When WMoPt2 in Pmm2 is calculated with r2SCAN, the DOS near E_F (about ±0.2 eV) is 0.619 states/eV per atom and the average band velocity magnitude at E_F is 4.121 10⁵ m/s.